DFT results

According to transition-state theory on rev-vdW-DF2//r2SCAN+rVV10, the reaction O-H* + MoO2Cl2 → O-MoO2Cl* + HCl at a full inhibitor layer of acetic acid (bound by AcOH + OH* → C2H3O2* + H2O; 3.4 per nm²), less one molecule per cell, on amorphous WO₃ with 4.1 × 10¹⁴ OH/cm² (model of W native oxide) (supercell area 1.46 nm², p_gas = 10 Pa) (remark: not checked against measurements; a structure isn't fully relaxed; one patch of a glass that a learned potential made; with estimated vibrations) has a log10 of the net rate per site in s⁻¹, ignoring competing reactions (250 °C) of -2.7, a log10 of the net rate per site in s⁻¹, ignoring competing reactions (400 °C) of -2.2 and a log10 of the net rate per site in s⁻¹, ignoring competing reactions (550 °C) of -1.8.
At the r2SCAN+rVV10 level, the band of the bend of CH bonded to two C (mixed with the C-C stretch of CH bonded to two C; the highest in wavenumber of 7 such; one mode per cell) at the reacting site after the step O-H* + Hf(MeCp)2Me(OMe) → O-Hf(MeCp)2(OMe)* + CH4 on hydroxylated α-Al₂O₃(0001) (15.3 bridging OH/nm²) (1.4 nm² supercell) (remark: the product may have lower forms) shows a share of the named motion in the band of 45 %.
At the r2SCAN-D4//ωB97X-D3(BJ) level, the gas-phase dissociative electron attachment e⁻ + Rh(CNMe) → Rh + CNMe⁻ (as loosely held pieces) (CNMe: methyl isocyanide) (remark: not checked against measurements; a ground state's spin is unsure; an atom's spin-orbit lowering may be too small) shows a thermochemical threshold energy at 0 K of 2.43 eV.
According to TASK on r2SCAN geometries, Si (Fd-3m) with Al on 3.12% of the Si sites (1.5×10²¹ cm⁻³) (periodic array of neutral dopants, at the undoped r2SCAN lattice, no spin-orbit coupling) (remark: the same calculation in HSE06 missed its lab check) has an optical effective mass of the holes of 0.370 m_e and a unscreened plasma energy of 2.40 eV.